DFT (r2SCAN) predicts that LiCdAuSn (space group F$\bar{4}$3m) has an average volume per atom of 19.2 Å3/atom.
DFT (PBE) gives MgZnTe2 (space group P-4m2) a crystallographic density D$_x$ of 4.479 g/cm³, a ⟨d$_{NN}$⟩ of 2.724 Å, a cell parameter a of 4.474 Å, a unit-cell parameter c of 6.388 Å and a mean Mg-site bond distance (CN = 4) of 2.801 Å.
DFT (PBEsol) predicts that TiNbRu$_2$ (space group P4/mmm) has a lowest q = 0 optical phonon frequency ν$_{opt}$ (minus sign if imaginary) of 142.2 cm-1.
rSCAN predicts that CaIn$_2$Si$_2$ (space group P4mm) ((001)-plane biaxial strain: +2%, cell clamped out of plane) has a D(E) averaged from about 0.2 eV below to about 0.2 eV above E$_F$ of 0.183 states/eV per atom.